Calculated properties

formula	space group	system	theory	remark	result
diamond(111) surface with a full monolayer of H, one per top C atom	-	etch step (*C)3CH + CH3(g) → (*C)3C• + CH4(g) (CH3• taking H), 0.88 nm² cell	transition-state theory on RPBE//r2SCAN+rVV10	r2SCAN+rVV10 missed its lab check on barriers; semilocal DFT tends to lower or remove radicals' barriers	log10 of the rate of passage through the TS in s⁻¹ per free site from the gas-phase reactant at 1 Torr and 25 °C -3.8; log10 of the rate of passage through the TS in s⁻¹ per free site from the gas-phase reactant at 1 Torr and 250 °C -0.5; log10 of the rate of passage through the TS in s⁻¹ per free site from the gas-phase reactant at 1 Torr and 600 °C 1.4
4H-SiC	P63mc	Mg on Si's site next to Mg on Si's site, 4H polytype, charge -1, spin 3/2, on the hexagonal site of Si and the quasi-cubic site of Si, about C1 symmetry, nucleus: Mg with 4 C at 2.05 to 2.15 Å, part of the defect, 2.09 Å from the atom with the most spin	PBEsol on HSE06 geometries	-	CQ(²⁵Mg) -9.41 MHz; spin density integrated over the atom's Voronoi cell 0.066 electrons